Computed values

| Formula | Symmetry | System | Functional | Remark | Result |
|---|---|---|---|---|---|
| AuCu4 | Immm | (010) surface, 5.3 Å film | HSE06 | doubtful | vacuum work function 4.32 eV |
| YHOS | P2_1/m | (010) surface plane, 5.8 Å film | HISS | - | calculated minimum direct energy gap 4.268 eV |
| Pt8Ni | I4/mmm | (001) surface plane, 7.7 Å film | r2SCAN+rVV10 | - | vacuum work function 5.66 eV |
| Hf3ZrZn2In5 | Pm | - | PET-OMat-S (machine-learned potential) | - | mean atomic volume 20.9 Å³ per atom |